{"formula": "Zn2SnO4", "sg": "P4122", "case": "Se on O's site, on the 8d site with 3 Zn + 1 Sn neighbours at a mean 2.04 Å", "xc": "r2SCAN with HSE06 band edges", "zero-phonon energy for electron capture at a centre of charge +1 [eV]": 1.79, "lattice reorganization energy λ (e⁻ capture, initial q = +1) [eV]": 0.64, "average phonon energy for electron capture in charge state +1 [meV]": 55, "Huang–Rhys factor S (lower bound, electron capture, q = +1)": 11.7, "classical activation energy for non-radiative electron capture by a centre of charge +1 [eV]": 0.52, "full width at half maximum of the emission band at room temperature for electron capture at charge +1 [eV]": 0.50}
{"formula": "monoclinic As2Se3", "sg": "P21/c", "case": "interstitial Cr", "xc": "HSE06 hybrid DFT", "remark": "a lower state may be missing; this method missed its lab check on levels", "no-phonon line energy for hole trapping by the defect in charge state +1 [eV]": 1.27, "lattice reorganization energy λ (h⁺ capture, initial q = +1) [eV]": 0.19, "average phonon energy for hole capture in charge state +1 [meV]": 17, "lower limit on the Huang–Rhys factor for hole capture by a center of charge +1": 11.3, "classical NMP hole-capture barrier (initial charge state +1) [eV]": 1.51, "emission maximum assuming radiative hole capture by a center of charge +1 [eV]": 1.08}